Calculated properties

Within DLPNO-CCSD(T)/CBS//B3LYP-D4 plus ωB97M-V/SMD solvation, the aqueous reaction HF + Ti(OH)3(OTiF2(OH)) → TiF3(OH) + Ti(OH)4 (undissociated molecules at 1 mol/L in pure water, no explicit solvent) (remark: checked against only a few measurements; the continuum hydrates HF too weakly) is found to have a Gibbs free energy of reaction at 25 °C of -8.9 kJ mol⁻¹. Within DLPNO-CCSD(T)/CBS//B3LYP-D4 plus ωB97M-V/SMD solvation, the reaction H₂O₂ + ZrF₃(NH₂) → NH₃ + ZrF₃(OOH) in aqueous solution (undissociated molecules at 1 mol/L in pure water, no explicit solvent) (remark: checked against only a few measurements) is found to have a Gibbs free energy of reaction at 25 °C of -80.5 kJ mol⁻¹.